DFT results

| compound | symmetry | case | method | remark | result |
|---|---|---|---|---|---|
| HgPbSSe | P2/m | - | PBEsol | - | R(589 nm) 60.80 %; refractive index n (λ = 589 nm) 4.114; imaginary part of the refractive index at 589 nm 3.978; refractive index n (λ = 193 nm) 1.121; imaginary part of the refractive index at 193 nm 1.625 |
| CrPbRh2 | I4/mmm | (001) biaxial strain, ε = +1% | r2SCAN | - | R(589 nm) 61.76 %; refractive index n (λ = 589 nm) 3.806; imaginary part of the refractive index at 589 nm 4.088; refractive index n (λ = 193 nm) 1.526; imaginary part of the refractive index at 193 nm 1.959 |
| O2W | Pbcn | - | r²SCAN+rVV10 | - | R(589 nm) 25.25 %; refractive index n (λ = 589 nm) 2.442; imaginary part of the refractive index at 589 nm 1.104; refractive index n (λ = 193 nm) 1.789; imaginary part of the refractive index at 193 nm 1.161 |
| Ti3Fe4Sn | P4/mmm | - | SCAN | - | R(589 nm) 55.52 %; refractive index n (λ = 589 nm) 4.982; imaginary part of the refractive index at 589 nm 3.003; refractive index n (λ = 193 nm) 1.222; imaginary part of the refractive index at 193 nm 2.395 |
| Ga2Mo3 | P4/mbm | - | r2SCAN | - | R(589 nm) 46.24 %; refractive index n (λ = 589 nm) 3.502; refractive index n (λ = 193 nm) 1.417 |
| ZrTi2C | Cmmm | - | PBEsol | - | R(589 nm) 54.90 %; refractive index n (λ = 589 nm) 2.752; imaginary part of the refractive index at 589 nm 3.214; refractive index n (λ = 193 nm) 1.407; imaginary part of the refractive index at 193 nm 2.115 |
| Al5Ni4Ti | P4/mmm | biaxially strained by +2% in the (001) plane, cell otherwise fixed | TM | - | R(589 nm) 47.63 %; refractive index n (λ = 589 nm) 2.572; imaginary part of the refractive index at 589 nm 2.624; refractive index n (λ = 193 nm) 1.595; imaginary part of the refractive index at 193 nm 2.352 |
| tetragonal perovskite O3SnSr | - | at a pressure of 1.5 GPa | HSE06+BSE | - | R(589 nm) 11.54 %; refractive index n (λ = 589 nm) 2.029 |
| Co5IrMo2 | Amm2 | - | r2SCAN | - | R(589 nm) 67.80 %; refractive index n (λ = 193 nm) 0.958 |
| Ti2PdNiSi4 | Pm | on the lattice of Hf2PdNiSi4 | PBEsol | - | R(589 nm) 54.03 %; refractive index n (λ = 589 nm) 3.564; imaginary part of the refractive index at 589 nm 3.191; refractive index n (λ = 193 nm) 1.313; imaginary part of the refractive index at 193 nm 2.542 |
| Mo3RuV4 | P4/mmm | - | OFR2 | - | R(589 nm) 62.40 %; refractive index n (λ = 589 nm) 3.810; imaginary part of the refractive index at 589 nm 4.171; refractive index n (λ = 193 nm) 0.756; imaginary part of the refractive index at 193 nm 2.841 |
| Nb2Co3Zn2 | R-3m | spins alternating (10-10) planes | PBEsol | - | R(589 nm) 51.70 %; refractive index n (λ = 589 nm) 4.023; imaginary part of the refractive index at 589 nm 2.844; refractive index n (λ = 193 nm) 1.102; imaginary part of the refractive index at 193 nm 2.429 |
| YPd5Se | P4/mmm | - | LDA | - | R(589 nm) 52.39 %; refractive index n (λ = 193 nm) 1.409; imaginary part of the refractive index at 193 nm 1.841 |
| Pd3Au3In2 | Pmmm | -1.5% uniaxial strain along [001] | LDA | - | R(589 nm) 59.26 %; refractive index n (λ = 589 nm) 2.457; imaginary part of the refractive index at 589 nm 3.489; refractive index n (λ = 193 nm) 1.484; imaginary part of the refractive index at 193 nm 1.811 |
| O8SnSr4W | P4/mmm | - | mBEEF | - | R(589 nm) 5.635 %; refractive index n (λ = 589 nm) 1.621; imaginary part of the refractive index at 589 nm 0.038; refractive index n (λ = 193 nm) 2.137; imaginary part of the refractive index at 193 nm 0.543 |
| Fe2O9Sr3Ti | P4/mmm | uniaxial [110] strain of +1.6% | PBEsol | doubtful: two programs disagree under PBEsol | R(589 nm) 35.29 %; imaginary part of the refractive index at 589 nm 1.816 |